Computed values

## RuCo$_{3}$Si$_{8}$ (space group Pmmm)
LDA results
calculated band gap: 0.00 eV

## NaNCO (space group R3m)
GW (G₀W₀@PBEsol) results
calculated band gap: 7.63 eV